DFT (PBEsol) predicts that zincblende CdSe has a computed direct band gap of 0.426 eV. In the lab, it shows a band gap of 1.7 eV (sphalerite, 300 K, direct).